Computed values

Ba$_2$Sr$_4$Cr$_2$Ge$_3$WO$_{18}$ (P-3m1) by r²SCAN → E$_f$ -2.6 eV per atom
K$_5$As$_4$ (I4$_1$/a) by r2SCAN+rVV10 → E$_f$ -0.5 eV per atom [experiment: K5As4 (C2/m): formation enthalpy = -452.7 kJ/mol (298 K)]